Calculated properties

| Formula | Symmetry | Functional | ΔEf [eV per atom] |
|---|---|---|---|
| CdK2SiTe4 | I-42m, No. 121 | HSE | -0.72 |